## CHCHCHC(a) → CHCHC(a) + CH(a) on the ruthenium (0001) surface
rev-vdW-DF2 results
breaking C–C bond length in the transition state: 1.91 angstrom
magnitude of the imaginary frequency at the transition state in the rigid-slab approximation: 450 1/cm
q$_{ads}$(TS), net Bader charge: -1.02 e
ZPVE correction to the forward barrier height: -0.05 eV

## hexagonal InP [P6$_3$mc], 1/3[-12-10](10-10) slip, d = 2.41 Å between the atomic planes on either side of the cut
LDA on r2SCAN geometries results
remark: not checked against measurements
unstable stacking energy, atoms relaxed laterally as well as along the fault normal: 928 mJ/m²

## HfO$_2$(-111) (monoclinic, clean surface), ordered monolayer of the thiol C12H10S (R-SH → RS* + H*, R = biphenyl-4-yl, H* on a surface anion)
optB88-vdW on rev-vdW-DF2 geometries results
remark: this kind of calculation missed its lab check; at one density or more, protons moved, so the layer isn't quite the equation's product
most favorable packing density by energy per molecule (2.29 or 4.58): 2.29 molecules/nm²

## amorphous Al$_2$O$_3$ film surface with an areal OH density of 7.2/nm², HfCl4 adsorbed, 1.11 nm² supercell, gas pressure 10 Pa
transition-state theory on rev-vdW-DF2//r2SCAN+rVV10 results
remark: not checked against measurements; includes a surface proton's move; one patch of a glass that a learned potential made; the slab has a lower form
log10 of the equilibrium fractional coverage by the intact molecule at 250 °C, ignoring reactions: 0.0